[DFT-PBEsol] H1 Se1 Y1 in P-6m2, -2.4% uniaxial strain along [11-20]: softest optical mode frequency at q = 0 (negative if unstable) = 191.5 cm-1
[PET-OMAD-S (machine-learned potential)] P3 V2 W1 in P-62c: softest optical mode frequency at q = 0 (negative if unstable) = 159.5 cm-1
[EAM (force field)] Al2 Cu3 Ni3 in P-4m2: softest optical mode frequency at q = 0 (negative if unstable) = 104.5 cm-1
[DFT-PBEsol] anatase titanium(IV) oxide in I41/amd, +3% biaxial strain in the (001) plane, other dimensions held (remark: doubtful): softest optical mode frequency at q = 0 (negative if unstable) = -47.03 cm-1, birefringence Δn (ne − no) = -0.065 [lab value: unstrained TiO2 (anatase, I41/amd): size of the birefringence = 0.0732 (at 589 nm, 298 K)]
[r²SCAN+rVV10] NiBr2 in R-3m, +2.4% biaxial strain in the (0001) plane, other dimensions held: softest optical mode frequency at q = 0 (negative if unstable) = 104.2 cm-1
[PET-OMAD-S (machine-learned potential)] Cd1 Pb1 Ti2 in Pmmm, +1.5% biaxial strain in the (001) plane, other dimensions held: softest optical mode frequency at q = 0 (negative if unstable) = 66.05 cm-1
[Tersoff (force field)] Ge5 Si3 in P3m1, -1.6% uniaxial strain along [11-20]: softest optical mode frequency at q = 0 (negative if unstable) = 78.88 cm-1
[DFT (LDA)] copper(II) sulphide in P42/mmc: softest optical mode frequency at q = 0 (negative if unstable) = 131.9 cm-1
[optB88-vdW] α-MoSi2 in I4/mmm: softest optical mode frequency at q = 0 (negative if unstable) = 259.9 cm-1
[EAM (force field)] Mo1 Ti1 in Cmmm, -1.6% uniaxial strain along [010] (remark: doubtful: it relaxed to a cell whose proportions differ from the given one's by over 8%): softest optical mode frequency at q = 0 (negative if unstable) = 124.0 cm-1
[WC] LiCuAl2 in Fm-3m, on the lattice of LiPdAl2: softest optical mode frequency at q = 0 (negative if unstable) = 168.9 cm-1
[DFT-PBE] Ag1 La1 O6 Pb1 Te1 in F-43m: softest optical mode frequency at q = 0 (negative if unstable) = -249.1 cm-1
[DFT-PBEsol] gallium monoselenide, 2D slab, +1.5% uniaxial strain along a shortest lattice vector, other dimensions held: softest optical mode frequency at q = 0 (negative if unstable) = 53.21 cm-1
[PBE+D3(BJ)] 1T-stannic selenide, +3% shear strain between [1-100] and [11-20]: softest optical mode frequency at q = 0 (negative if unstable) = 122.1 cm-1
[PET-OMAD-S+D3(BJ) (machine-learned potential)] Mo1 S1 Te1 in R3m, at 1 GPa: softest optical mode frequency at q = 0 (negative if unstable) = 168.2 cm-1
[DFT-PBE] Al1 Ga1 O3 in R3m, on the lattice of InAlO3: softest optical mode frequency at q = 0 (negative if unstable) = 114.5 cm-1